When the ordered Mg0.8Zn0.2O (110) surface in I4/mmm (8.5 Å film) is calculated with revPBE+D3(BJ), the electron affinity is 1.6 eV.
We ran DFT (PBEsol) on neutral interstitial lithium in chalcopyrite MgSiAs2 in I-42d (32-atom cell, from the pure elements) and found that its formation energy is 0.3 eV.
When the VCoSi (010) surface in Pnma (5.3 Å film) is calculated with DFT-LDA, the density of states within about 0.2 eV of the Fermi level is 1.454 states/eV per atom.
We ran SevenNet-l3i5 (machine-learned potential) on the ordered Ge0.8Si0.2 (100) surface in C2/m (17.1 Å film, hydrogen-capped) (remark: doubtful: the cell's symmetry or starting geometry may have kept it from a lower structure) and found that its surface energy relative to the bulk and H2 molecules is 0.511 J/m².
When the (11-20) surface of ferroelectric LiTaO3 in R3c (10.3 Å film) is calculated with DFT (PBE) (remark: doubtful: it includes the strain energy of another functional's geometry), the surface energy is 1.2 J/m2.
We ran HSE06 hybrid DFT on ordered W0.5Mo0.5Te2 in Cm and found that its calculated band gap is 1.3 eV.
When zinc replacing aluminum in MoAlSi in P3212 (1 in 9) is calculated with DFT-LDA, the density of states within about 0.4 eV of the Fermi level is 0.425 states/eV per atom.
When the CuPt-ordered InP0.5As0.5 (11-20) surface (8.4 Å film) is calculated with PET-MAD-S 1.6 (machine-learned potential), the surface energy is 0.6 J/m2.
We ran PBE+D3 on a sheet of InGaS2 in P63mc (2 layers) (remark: doubtful) and found that its electron affinity is 4.8 eV.
We ran DFT (PBE) on P substituting for C (site 3 of 3) in Ti8C5 in R-3m (5% P) and found that its density of states within about 0.4 eV of the Fermi level is 0.516 states/eV per atom.
We ran rVV10 on the TiSi (100) surface in Cmmm (3.6 Å film) (remark: doubtful: it includes the strain energy of another functional's geometry) and found that its surface energy is 1.7 J/m2.
When zinc replacing gallium in chalcopyrite CuGaSe2 (1 in 8) is calculated with DFT (PBEsol), the lattice constant a is 5.567 Å, the lattice constant c is 11.17 Å, the mean distance from the doped site to its 4 nearest neighbours is 2.431 Å and the change in volume per atom is -0.379 %.
We ran SevenNet-0 (machine-learned potential) on a neutral S interstitial in Cd2SSe in Cm (36-atom cell, from the pure elements) and found that its formation energy is 1.0 eV.
We ran r2SCAN meta-GGA on the ordered In0.8Ga0.2As (100) surface in Imm2 (8.6 Å film) (remark: doubtful: it includes the strain energy of another functional's geometry) and found that its surface energy is 0.6 J/m2.
When ZrTe2 in P-3m1 is calculated with PBE+D3(BJ), the density of states within about 0.2 eV of the Fermi level is 0.338 states/eV per atom and the mean Fermi velocity is 5.424 10⁵ m/s.
When a neutral Mg vacancy in MgCdS2 in R-3m (28-atom cell, from the pure elements) is calculated with r2SCAN meta-GGA, the formation energy is 5.5 eV.
When rock-salt InN in Fm-3m is calculated with PBEsol+D3, the calculated band gap is 0.0 eV. In experiments on InN (phase not stated), the band gap is 0.7 eV (typical value).
We ran DFT (PBEsol) on MoGeSi in I4mm (remark: without LO-TO splitting) and found that its highest zone-center phonon frequency is 365 cm-1.
We ran PBE0@PBE on the MgCdZn2Te4 (010) surface in Cm (4.4 Å film) and found that its calculated smallest direct gap is 3.836 eV.
We ran DFT (PBEsol) on silicon replacing boron (site 2 of 4) in B2AlN3 in P3m1 (6.25% Si) and found that its lattice constant a is 2.752 Å, its lattice constant c is 13.75 Å, its mean distance from the doped site to its 4 nearest neighbours is 1.752 Å and its change in volume per atom is 1.913 %.
When the InGaAlSb3 (100) surface in Imm2 (11.1 Å film) is calculated with PET-OMat-S (machine-learned potential), the surface energy is 0.4 J/m2.
We ran HSE06@PBE on the ordered CdSe0.5Te0.5 (11-20) surface in R3m (4.5 Å film) and found that its calculated band gap is 2.7 eV.
We ran r2SCAN meta-GGA on the (11-20) surface of NaSnP in P63mc (7.9 Å film) and found that its mean distance to the nearest neighbour is 2.643 Å, its distance between the film's outermost nuclei is 6.226 Å and its shortest distance between two atoms is 2.519 Å.
We ran DFT (PBEsol) on TiRh in P-6m2 and found that its lattice constant a is 2.856 Å, its lattice constant c is 4.129 Å, its density is 8.585 g/cm³, its mean distance to the nearest neighbour is 2.642 Å and its shortest distance between two atoms is 2.642 Å. Measurements on TiRh (phase not stated) find a density of 8.31 g/cm³.